Computed values

Q: What does r2SCAN+rVV10 give for one NH3 molecule in densified a-SiO2 (TS geometry at one supercell's bottleneck, ringed by 11 Si and 11 O atoms and centred 2.13 Å from the nearest atom of the empty host, with a closest H–O contact of 1.93 Å) (remark: the glass is a bond-switching model; a lower path may be missing)?
A: The ω_harm of the guest (highest mode, fixed host) is 3640 cm^-1, the 2nd highest guest harmonic frequency in the frozen-host approximation is 3600 cm^-1, the 3rd highest harmonic eigenfrequency of the guest with the glass immobilised is 3480 cm^-1, the guest harm. vib. freq. (4th highest, glass fixed) is 1650 cm^-1, the guest harm. vib. freq. (5th highest, glass fixed) is 1640 cm^-1 and the guest harm. vib. freq. (6th highest, glass fixed) is 1080 cm^-1.